Calculated properties

We ran r2SCAN with semicore states on an O atom (bonded to 1 Ga and 2 Zn at 1.78 to 1.92 Å) in amorphous InGaZnO<sub>4</sub> cooled from the melt at 270 K/ps (pristine structure from quench run 1) (remark: such values missed their lab check; a learned potential made the glass) and found that its nuclear quadrupole coupling constant C_Q of ¹⁷O is -4.96 MHz.